DFT results

WMoO6 (Amm2), +3% uniaxial strain along [010], other dimensions held
functional: r2SCAN meta-GGA
strain energy: 5.217 meV atom⁻¹
tension-positive uniaxial stress: 4.306 GPa

KAgAlF$_{5}$ (#47), under +1.12% shear between [001] and [100]
functional: PBE+D3
strain energy: 0.152 meV atom⁻¹
shear stress τ: 0.231 GPa